Computed values

revPBE run on Bi2Te2Se, ultrathin sheet finished: ionization potential = 5.37 eV
DFT-PBE run on cadmium mercury zinc sulfide (CdHgZn2S4) (Cm, No. 8), (010) facet, 9.9 Å film finished: ionization potential = 5.68 eV